LaN<sub>4</sub>Rb<sub>2</sub>Re (I-4), at a pressure of 1 GPa | hybrid DFT (HSE06) (remark: doubtful: two programs disagree under PBEsol) | shortest N–neighbor distance in the first coordination shell: 1.815 Å | d<sub>max</sub> from N to its first coordination shell: 1.815 Å
C<sub>18</sub>H<sub>8</sub>N<sub>4</sub>O<sub>2</sub> (C2/m) | r2SCAN+D3(BJ) | shortest N–neighbor distance in the first coordination shell: 1.311 Å | d<sub>max</sub> from N to its first coordination shell: 1.359 Å